Calculated properties

amorphous form of InGaZnO4, Zn atom (neighbours O at 1.88, 1.92, 1.96 and 2.02 Å; H at 1.98 Å; nearest metal Zn at 3.04 Å; 1.98 Å from the defect) at interstitial H (charge 0; as H on metal; nearest metals Zn at 2.0 Å, Ga at 2.3 Å, Ga at 2.5 Å, Zn at 2.6 Å and Zn at 2.7 Å) / LAK on r2SCAN geometries (remark: a learned potential made the glass; the structure isn't a minimum in HSE06; the isotropic part lacks core polarization; this form is never the stable one in HSE06) / isotropic part of the ⁶⁷Zn hyperfine interaction: -49.6 MHz / smallest-magnitude principal component of the zinc-67 hyperfine interaction: -38.6 MHz / ⁶⁷Zn HFC tensor principal value of intermediate magnitude: -48.8 MHz / principal ⁶⁷Zn hyperfine coupling constant of largest magnitude: -61.3 MHz
amorphous mixed oxide of indium, gallium and zinc in the atomic proportions 5:1:6, Zn atom (neighbours O at 1.95, 2.07 and 2.17 Å; H at 1.65 Å; nearest metal Zn at 2.80 Å; 1.65 Å from the defect) at an O vacancy holding one H (charge 0; as H on metal; the missing O was bonded to 1 In and 3 Zn; nearest metals Zn at 1.9 Å, Zn at 2.0 Å, In at 2.2 Å, Zn at 2.2 Å and Zn at 3.1 Å) / LAK on r2SCAN geometries (remark: not checked against measurements; a learned potential made the glass; it may ionize in a larger cell; the isotropic part lacks core polarization; this form is never the stable one in HSE06) / isotropic part of the ⁶⁷Zn hyperfine interaction: 113 MHz / smallest-magnitude principal component of the zinc-67 hyperfine interaction: 104 MHz / ⁶⁷Zn HFC tensor principal value of intermediate magnitude: 105 MHz / principal ⁶⁷Zn hyperfine coupling constant of largest magnitude: 128 MHz
amorphous mixed oxide of indium, gallium and zinc in the atomic proportions 1:3:6, Zn atom (neighbours O at 1.94, 1.95, 1.98 and 2.18 Å; nearest metal Ga at 2.78 Å; 2.96 Å from the defect) at interstitial H (charge 0; as H on metal; nearest metals Zn at 1.8 Å, Ga at 2.8 Å, Zn at 2.9 Å, Zn at 3.0 Å and Zn at 3.2 Å) / r²SCAN (remark: a learned potential made the glass; the structure isn't a minimum in HSE06; the isotropic part lacks core polarization; this form is never the stable one in HSE06) / isotropic part of the ⁶⁷Zn hyperfine interaction: -5.3 MHz / smallest-magnitude principal component of the zinc-67 hyperfine interaction: -5.2 MHz / ⁶⁷Zn HFC tensor principal value of intermediate magnitude: -5.3 MHz / principal ⁶⁷Zn hyperfine coupling constant of largest magnitude: -5.3 MHz
amorphous mixed oxide of indium, gallium and zinc in the atomic proportions 2:1:3, Zn atom (neighbours O at 1.93, 1.93, 1.98 and 2.01 Å; nearest metal Zn at 2.84 Å; 4.86 Å from the defect) at an O vacancy (charge +1; the missing O was bonded to 1 In and 2 Zn; nearest metals In at 1.4 Å, Zn at 2.5 Å, Zn at 2.8 Å, In at 3.0 Å and Zn at 3.2 Å) / LAK on r2SCAN geometries (remark: not checked against measurements; a learned potential made the glass; the isotropic part lacks core polarization; this form is never the stable one in HSE06) / isotropic part of the ⁶⁷Zn hyperfine interaction: 17.5 MHz / smallest-magnitude principal component of the zinc-67 hyperfine interaction: 16.0 MHz / ⁶⁷Zn HFC tensor principal value of intermediate magnitude: 16.2 MHz / principal ⁶⁷Zn hyperfine coupling constant of largest magnitude: 20.5 MHz
amorphous Ga-Zn-O with Ga:Zn = 1:5, Zn atom (neighbours O at 1.90, 1.93, 1.99 and 2.00 Å; nearest metal Zn at 2.74 Å; 4.1 Å from the defect) at an O vacancy holding one H (charge 0; as H on metal; the missing O was bonded to 1 Ga and 3 Zn; nearest metals Ga at 1.7 Å, Zn at 2.0 Å, Zn at 2.0 Å, Zn at 2.2 Å and Zn at 3.1 Å) / r²SCAN (remark: not checked against measurements; a learned potential made the glass; the isotropic part lacks core polarization; this form is never the stable one in HSE06) / isotropic part of the ⁶⁷Zn hyperfine interaction: 11.9 MHz / smallest-magnitude principal component of the zinc-67 hyperfine interaction: 11.0 MHz / ⁶⁷Zn HFC tensor principal value of intermediate magnitude: 11.3 MHz / principal ⁶⁷Zn hyperfine coupling constant of largest magnitude: 13.2 MHz
amorphous mixed oxide of indium, gallium and zinc in the atomic proportions 2:1:2, Zn atom (neighbours O at 1.94, 1.94, 1.99 and 2.27 Å; H at 1.70 Å; nearest metal In at 3.02 Å; 1.7 Å from the defect) at interstitial H (charge 0; as H on metal; nearest metals Zn at 1.7 Å, Zn at 2.8 Å, Ga at 2.9 Å, In at 3.2 Å and In at 3.3 Å) / r²SCAN (remark: a learned potential made the glass; the structure isn't a minimum in HSE06; the isotropic part lacks core polarization; this form is never the stable one in HSE06) / isotropic part of the ⁶⁷Zn hyperfine interaction: -7.7 MHz / smallest-magnitude principal component of the zinc-67 hyperfine interaction: -14.3 MHz / ⁶⁷Zn HFC tensor principal value of intermediate magnitude: 16.3 MHz / principal ⁶⁷Zn hyperfine coupling constant of largest magnitude: -25.0 MHz
amorphous Ga-Zn oxide (Ga:Zn = 1:1), Zn atom (neighbours O at 1.97, 1.99, 1.99 and 2.04 Å; nearest metal Ga at 2.77 Å; 5.29 Å from the defect) at an O vacancy (charge +1; the missing O was bonded to 2 Ga and 1 Zn; nearest metals Ga at 1.5 Å, Ga at 2.0 Å, Zn at 2.1 Å, Ga at 3.3 Å and Ga at 3.4 Å) / HSE06 on r2SCAN geometries (remark: not checked against measurements; a learned potential made the glass; the isotropic part lacks core polarization; this form is never the stable one in HSE06) / isotropic part of the ⁶⁷Zn hyperfine interaction: 10.1 MHz / smallest-magnitude principal component of the zinc-67 hyperfine interaction: 9.7 MHz / ⁶⁷Zn HFC tensor principal value of intermediate magnitude: 9.7 MHz / principal ⁶⁷Zn hyperfine coupling constant of largest magnitude: 11.1 MHz
amorphous In-Zn oxide (In:Zn = 1:3), Zn atom (neighbours O at 1.94, 1.98 and 2.04 Å; nearest metal Zn at 2.82 Å; 1.9 Å from the defect) with the most spin in its sphere at an O vacancy (charge +1; the missing O was bonded to 1 In and 3 Zn; nearest metals Zn at 1.9 Å, Zn at 1.9 Å, Zn at 2.5 Å, In at 2.6 Å and In at 3.3 Å) / LAK on r2SCAN geometries (remark: not checked against measurements; a learned potential made the glass; it may ionize in a larger cell; the isotropic part lacks core polarization; this form is never the stable one in HSE06) / isotropic part of the ⁶⁷Zn hyperfine interaction: 238 MHz / smallest-magnitude principal component of the zinc-67 hyperfine interaction: 228 MHz / ⁶⁷Zn HFC tensor principal value of intermediate magnitude: 231 MHz / principal ⁶⁷Zn hyperfine coupling constant of largest magnitude: 255 MHz
amorphous mixed oxide of indium, gallium and zinc in the atomic proportions 3:1:2, Zn atom (neighbours O at 1.93, 1.97 and 1.98 Å; nearest metal In at 3.01 Å; 1.7 Å from the defect) at an O vacancy (charge +1; the missing O was bonded to 3 In and 1 Zn; nearest metals Zn at 1.7 Å, In at 2.1 Å, In at 2.4 Å, In at 2.7 Å and In at 3.4 Å) / HSE06 on r2SCAN geometries (remark: not checked against measurements; a learned potential made the glass; it may ionize in a larger cell; the isotropic part lacks core polarization; this form is never the stable one in HSE06) / isotropic part of the ⁶⁷Zn hyperfine interaction: 85.6 MHz / smallest-magnitude principal component of the zinc-67 hyperfine interaction: 79.4 MHz / ⁶⁷Zn HFC tensor principal value of intermediate magnitude: 79.9 MHz / principal ⁶⁷Zn hyperfine coupling constant of largest magnitude: 97.5 MHz
amorphous In-Zn-O with In:Zn = 1:2, Zn atom (neighbours O at 1.96, 2.00, 2.00 and 2.02 Å; H at 1.76 Å; nearest metal Zn at 2.88 Å; 1.76 Å from the defect) at an O vacancy holding two H (charge +1; as two H on metals; the missing O was bonded to 2 In and 2 Zn; nearest metals Zn at 1.9 Å, In at 2.1 Å, In at 2.3 Å, Zn at 3.0 Å and Zn at 3.4 Å) / r²SCAN (remark: a learned potential made the glass; the isotropic part lacks core polarization; this form is never the stable one in HSE06) / isotropic part of the ⁶⁷Zn hyperfine interaction: -35.5 MHz / smallest-magnitude principal component of the zinc-67 hyperfine interaction: -18.4 MHz / ⁶⁷Zn HFC tensor principal value of intermediate magnitude: -38.1 MHz / principal ⁶⁷Zn hyperfine coupling constant of largest magnitude: -50.0 MHz
amorphous Ga-Zn-O with Ga:Zn = 1:2, Zn atom (neighbours O at 1.90, 1.95, 2.11 and 2.36 Å; H at 1.62 Å; nearest metal Zn at 2.83 Å; 1.62 Å from the defect) at interstitial H (charge 0; as H on metal; nearest metals Zn at 1.6 Å, Zn at 1.7 Å, Ga at 2.6 Å, Zn at 2.7 Å and Zn at 2.9 Å) / LAK on r2SCAN geometries (remark: a learned potential made the glass; the structure isn't a minimum in HSE06; the isotropic part lacks core polarization; this form is never the stable one in HSE06) / isotropic part of the ⁶⁷Zn hyperfine interaction: 26.7 MHz / smallest-magnitude principal component of the zinc-67 hyperfine interaction: 14.4 MHz / ⁶⁷Zn HFC tensor principal value of intermediate magnitude: 26.9 MHz / principal ⁶⁷Zn hyperfine coupling constant of largest magnitude: 38.7 MHz
amorphous In-Ga-Zn oxide (In:Ga:Zn = 2:1:1), Zn atom (neighbours O at 1.92, 1.93 and 2.19 Å; H at 1.63 and 1.68 Å; nearest metal Zn at 2.80 Å; 1.63 Å from the defect) at an O vacancy holding two H (charge +1; as two H on metals; the missing O was bonded to 1 In, 1 Ga and 1 Zn; nearest metals Zn at 1.7 Å, Ga at 2.0 Å, In at 2.3 Å, Ga at 2.8 Å and Zn at 3.6 Å) / LAK on r2SCAN geometries (remark: a learned potential made the glass; the structure isn't a minimum in HSE06; the isotropic part lacks core polarization; this form is never the stable one in HSE06) / isotropic part of the ⁶⁷Zn hyperfine interaction: -41.8 MHz / smallest-magnitude principal component of the zinc-67 hyperfine interaction: -24.6 MHz / ⁶⁷Zn HFC tensor principal value of intermediate magnitude: -39.0 MHz / principal ⁶⁷Zn hyperfine coupling constant of largest magnitude: -61.8 MHz
amorphous In-Ga-Zn oxide (In:Ga:Zn = 1:4:1), Zn atom (neighbours O at 1.91, 1.96 and 1.96 Å; nearest metal Ga at 2.61 Å; 4.74 Å from the defect) at an O vacancy holding one H (charge 0; as H on metal; the missing O was bonded to 1 In, 1 Ga and 2 Zn; nearest metals Zn at 1.7 Å, Zn at 1.9 Å, Ga at 2.2 Å, In at 2.4 Å and Ga at 3.5 Å) / r²SCAN (remark: not checked against measurements; a learned potential made the glass; the isotropic part lacks core polarization; this form is never the stable one in HSE06) / isotropic part of the ⁶⁷Zn hyperfine interaction: 178 MHz / smallest-magnitude principal component of the zinc-67 hyperfine interaction: 165 MHz / ⁶⁷Zn HFC tensor principal value of intermediate magnitude: 167 MHz / principal ⁶⁷Zn hyperfine coupling constant of largest magnitude: 201 MHz